First-principles data

Measurements on AlHSiO4 (phase Egg, P21/c) find a density of 3.84 g/cm³. DFT-PBE predicts that AlHSiO4 [P2/m] has a density of 3.81 g cm⁻³, a decomposition energy ΔEd (compound minus competing phases) of 169 meV atom⁻¹ and a cohesive energy of 5.58 eV per atom.
DFT-PBE gives WMn2B4 [Immm] a density of 9.36 g cm⁻³, a decomposition energy ΔEd (compound minus competing phases) of 17 meV atom⁻¹, a cohesive energy of 6.29 eV per atom and a DOS at EF of 0.30 per eV per atom.
DFT-r2SCAN gives BeSb2 [I41/amd] a density of 5.35 g cm⁻³, a decomposition energy ΔEd (compound minus competing phases) of -5 meV atom⁻¹, a cohesive energy of 2.97 eV per atom and a DOS at EF of 0.02 per eV per atom.
r2SCAN+rVV10 gives TlPaSe3 [P6_3mc] a density of 6.83 g cm⁻³ and a cohesive energy of 4.56 eV per atom.
DFT-r2SCAN predicts that K2CuCl2F2 [I4/mmm] has a density of 3.07 g cm⁻³, a decomposition energy ΔEd (compound minus competing phases) of 36 meV atom⁻¹, a cohesive energy of 3.50 eV per atom and a DOS at EF of 0.14 per eV per atom.
When TiF3 (R-3c) is measured, the density is 3 g/cm³ (powder). r2SCAN+U predicts that TiF3 [C2/c] has a density of 3.12 g cm⁻³ and a decomposition energy ΔEd (compound minus competing phases) of -182 meV atom⁻¹.
DFT-r2SCAN predicts that LaPtIn2 [Cmcm] has a density of 9.38 g cm⁻³, a decomposition energy ΔEd (compound minus competing phases) of 33 meV atom⁻¹, a cohesive energy of 4.47 eV per atom and a DOS at EF of 0.55 per eV per atom.
DFT-PBE gives CoMnF6 [R-3] a density of 3.82 g cm⁻³, a decomposition energy ΔEd (compound minus competing phases) of -44 meV atom⁻¹ and a cohesive energy of 4.13 eV per atom.
DFT-r2SCAN gives V3Co2Ni3Pt4 [I-4m2] a density of 13.28 g cm⁻³, a decomposition energy ΔEd (compound minus competing phases) of 38 meV atom⁻¹, a cohesive energy of 5.37 eV per atom and a DOS at EF of 0.76 per eV per atom.
DFT-r2SCAN predicts that LaIr4B4 [P4_2/n] has a density of 13.39 g cm⁻³, a cohesive energy of 6.99 eV per atom and a DOS at EF of 0.25 per eV per atom.
r2SCAN+rVV10 predicts that Hf5Sn2Te2S10 [C2/m] has a density of 5.96 g cm⁻³, a decomposition energy ΔEd (compound minus competing phases) of 62 meV atom⁻¹ and a cohesive energy of 5.43 eV per atom.
DFT-r2SCAN predicts that Li2BeC [Cmcm] has a density of 1.51 g cm⁻³ and a cohesive energy of 3.62 eV per atom.
When RbMnF3 (Pm-3m) is measured, the density is 4.31 g/cm³. r2SCAN+U gives RbMnF3 [P63/mmc] a density of 3.78 g cm⁻³ and a decomposition energy ΔEd (compound minus competing phases) of 123 meV atom⁻¹.
DFT-HSE06 predicts that LiAs5O12 [P2_1/m] has a density of 4.79 g cm⁻³.
DFT-r2SCAN gives CoZn2As [P4_2/mnm] a density of 7.09 g cm⁻³, a decomposition energy ΔEd (compound minus competing phases) of 146 meV atom⁻¹, a cohesive energy of 2.64 eV per atom and a DOS at EF of 0.28 per eV per atom.
r2SCAN+U gives Cs2NiPdF6 [P4/mmm] a density of 5.78 g cm⁻³ and a decomposition energy ΔEd (compound minus competing phases) of 28 meV atom⁻¹.